Computed values

Within DFT (r2SCAN), orthorhombic Pt2Rh2La5 (Cmce, no. 64) is found to have a N(E_F) with SOC of 0.49 per eV per atom and a cohesive energy with SOC of 5.36 eV/atom. Within DFT (r2SCAN), tetragonal BiIn8 (I4/mmm, no. 139) is found to have a bare Drude plasma energy of 7.39 eV, a smallest eigenvalue of the unscreened plasma frequency tensor of 7.15 eV, a first (lowest) plasmon energy of 11.11 eV, a −ε_1/ε_2 at 633 nm of 2.0, an opaque-surface solar absorptance α_sol of 11 % and a fraction of daylight transmitted by a 10-nm-thick film of 14 %. tetragonal AgFeY2C (P4/mmm, no. 123) was studied in DFT (r2SCAN), where its average Bader charge of Y equals 1.69 e, its average Bader charge of Fe equals -0.04 e, its average Bader charge of Ag equals -1.47 e and its average Bader charge of C equals -1.88 e. cubic MnHf2 (Fd-3m, no. 227) was studied in DFT (r2SCAN), where its DOS at E_F equals 0.71 per eV per atom. hexagonal OsZrP (P-62m, no. 189) was studied in DFT (r2SCAN), where its heat of formation equals -1.0 eV/atom. Within r2SCAN+rVV10, rhombohedral Cu2TlKCl6 (R-3, no. 148) is found to have a calculated smallest direct gap including spin–orbit coupling (SOC) of 0.28 eV. Within r2SCAN+rVV10, CaCd3Br8 (R-3m) is found to have an average Bader volume per Ca atom of 13.4 Å^3, an average Bader volume per Cd atom of 17.0 Å^3 and an average Bader volume per Br atom of 36.1 Å^3. rhombohedral Y3LaCa4Se8 (R-3m, no. 166) was studied in r2SCAN+rVV10, where its R(450 nm) equals 10 %, its R(550 nm) equals 7 %, its R(633 nm) equals 16 % and its R(650 nm) equals 20 %. tetragonal PaRbO2S (P4mm, no. 99) was studied in r2SCAN shifted to the HSE06 gap, where its n(E ⊥ c) at 589 nm equals 2.12 and its c-axis refractive index at 589 nm equals 2.47. Within DFT (r2SCAN), orthorhombic Rh2SiBi (Pmc21, no. 26) is found to have a volume-normalized absorption cross section of a small nanosphere in water (400–700 nm) of 12 μm²/μm³ and a volume-normalized absorption cross section of a small nanosphere in water (700–1350 nm) of 4.0 μm²/μm³. tetragonal Zn2Ni9Sb (P4/mmm, no. 123) was studied in DFT (r2SCAN), where its Sb 5p electron count per atom (filled states) equals 3.5 and its centre of gravity of the occupied Sb 5p states with respect to the Fermi energy equals -5.36 eV. monoclinic OsLiNa4O6 (C2/m, no. 12) was studied in DFT (r2SCAN), where its mean atomic volume equals 11 Å³ per atom. Within DFT (r2SCAN), triclinic Cu4OF6 (P1, no. 1) is found to have a b-axis electron effective mass of 3.8 mₑ and a m_e* at 3° from c of 24 mₑ. YMg2Sn2 (Cmcm) was studied in DFT (r2SCAN), where its N(E_F) with SOC equals 0.30 per eV per atom. orthorhombic CrMnCoO4 (Imma, no. 74) was studied in r2SCAN+U, where its Co 3d electron count per atom (filled states) equals 7.1, its centroid of the occupied Co 3d PDOS (E_VBM = 0) equals -2.68 eV, its Mn 3d electron count per atom (filled states) equals 5.2, its centroid of the occupied Mn 3d PDOS (E_VBM = 0) equals -2.30 eV, its Cr 3d electron count per atom (filled states) equals 4.1 and its centroid of the occupied Cr 3d PDOS (E_VBM = 0) equals -2.22 eV. Within DFT (r2SCAN), cubic PtIrHfMg (F-43m, no. 216) is found to have a DOS at E_F of 0.44 per eV per atom.